Simulation summary

The reaction HfCp2Cl2 → Hf(C5H5)2Cl* + Cl* (HfCp2Cl2 = dichlorobis(cyclopentadienyl)hafnium) at a full inhibitor layer of acetic acid (bound by AcOH → C2H3O2* + ½ H2; 7.6 per nm²), less one molecule per cell, on bare Ru(0001) surface (1.57 nm² cell) was studied in r2SCAN+rVV10 (remark: an unconfirmed saddle), where its Bader charge of the reacting Ru atom at the transition state equals 0.07 e, its Bader charge of the reacting Hf atom at the transition state equals 2.15 e and its Bader charge of the reacting Cl atom at the transition state equals -0.67 e.